First-principles data

r2SCAN+rVV10 predicts that Ba15TiP48 (space group P1, #1) (remark: the magnetic order is undecided) has a total magnetic moment per atom of 0.03 μB/atom.
r2SCAN+rVV10 gives SrMg3Ag2 (space group P6/mmm, #191) a total magnetic moment per atom of 0.00 μB/atom.